Crystal	Symmetry	Functional	Remark	ΔE$_{mix}$ vs. P-4m2 MgZnO$_{2}$ and P-4m2 MgHgO$_{2}$ [meV atom⁻¹]
HgZn$_{2}$Mg$_{3}$O$_{6}$	C2	RPBE+D3	doubtful: it includes the strain energy of another functional's geometry	3.595